DFT results

acetylacetone (enol) adsorbed on Si(100)-(2×1), with one Cl on each dimer atom, undissociated, 0.85 molecules/nm²
functional: r2SCAN+rVV10
shortest nonbonded C···Cl distance between adsorbate C and surface Cl: 3.22 Å